compound	space group	case	theory	remark	result
α-aluminum oxide	-	-	PBE0	-	net moment 0.00 μB per atom
PdTe5	P2/m, #10	-	Eliashberg theory (on r²SCAN's linear response, with PBEsol's spin-orbit correction)	-	Sommerfeld coefficient γ in r2SCAN, with any correction for spin-orbit coupling 8.70 mJ/(mol K²); superconducting temperature by anisotropic Eliashberg theory in r2SCAN, with any correction for spin-orbit coupling 1.4 K; electron-phonon coupling λ 0.60; superconducting temperature by isotropic Eliashberg theory 1.3 K; spread of the superconducting gap over the Fermi surface in r2SCAN, with any correction for spin-orbit coupling 33 %; London penetration depth without defects in r2SCAN, with any correction for spin-orbit coupling 66 nm
MgZn2(AsO4)2	P21/c, #14	temperature: 300	Boltzmann equation in PET-MAD, on a structure that the potential relaxed and DFT didn't	-	mean lattice thermal conductivity at 300 K by the Boltzmann equation in a learned potential 1.84 W/(m K); lattice thermal conductivity in its best direction at 300 K by the Boltzmann equation in a learned potential 2.26 W/(m K); lattice thermal conductivity in its worst direction at 300 K by the Boltzmann equation in a learned potential 1.59 W/(m K); ratio of the best direction's lattice thermal conductivity to the worst's at 300 K by the Boltzmann equation in a learned potential 1.42; mean lattice thermal conductivity with one isotope of each element at 300 K by the Boltzmann equation in a learned potential 1.85 W/(m K); mean width of the phonons, as a share of their frequency, at 300 K by the Boltzmann equation in a learned potential 3.56 %
Sr4IrO6	R-3c, #167	-	DFT-r2SCAN	-	calculated least direct gap 0.22 eV
TbTi2Ga4	I4/mmm	-	r²SCAN, with independent particles	-	film's extinction coefficient k at 365 nm 2.33; film's refractive index n at 365 nm 2.79
Y2MgCu2	P4/mbm, #127	-	a calculation of the electrons' pair interaction (RPA screening on LDA's bands, with Morel-Anderson retardation)	-	Coulomb repulsion μ* for phonons of 25 meV 0.14
NbTcAl	Amm2, #38	-	DFT-r2SCAN	-	density 7.65 g/cm³; energy above competing phases 133 meV/atom; cohesive energy 5.76 eV/atom; states at Fermi level 0.82 per eV per atom
La3YO6	Ia-3, #206	temperature: 300	Boltzmann equation in PET-MAD, on a structure that the potential relaxed and DFT didn't	-	share of the lattice thermal conductivity that is tunnelling between modes at 300 K by the Boltzmann equation in a learned potential 10.55 %; share of the heat-carrying phonons' scattering that is by four-phonon collisions at 300 K by the Boltzmann equation in a learned potential 2.3 %; free path beyond which half of the heat is carried at 300 K by the Boltzmann equation in a learned potential 84.1 nm; lattice thermal conductivity along a at 300 K by the Boltzmann equation in a learned potential 5.68 W/(m K); lattice thermal conductivity along b at 300 K by the Boltzmann equation in a learned potential 5.68 W/(m K); lattice thermal conductivity along c at 300 K by the Boltzmann equation in a learned potential 5.68 W/(m K)
Hf2C	Fd-3m, #227	-	DFT-r2SCAN	-	density 12.41 g/cm³; cohesive energy 7.55 eV/atom; states at Fermi level 0.321 per eV per atom
YAu2	Imma, #74	-	DFT-r2SCAN	-	density 12.32 g/cm³; energy above competing phases 88 meV/atom; cohesive energy 4.47 eV/atom; states at Fermi level 0.48 per eV per atom
Sc2Co3Si	P63/mmc, #194	-	r²SCAN, for the best-conducting or the mean polarisation	above a zero of ε1 at 1.02 eV that is too damped to count	energy of the lowest plasmon for the best-conducting or the mean polarisation 16.48 eV
hR3-calcium disilicide	-	-	DFT-r2SCAN	-	phonon-limited resistivity at 300 K along the best direction 31.87 μΩ cm